crystal, space group, theory, result
Ga₂PSb, "P3m1, trigonal", PBE+D3, density of states within about 0.2 eV of the Fermi level 0.053 states/eV per atom
BrCsGeI₂, "Pmmm, orthorhombic", PBE, calculated band gap 1.58 eV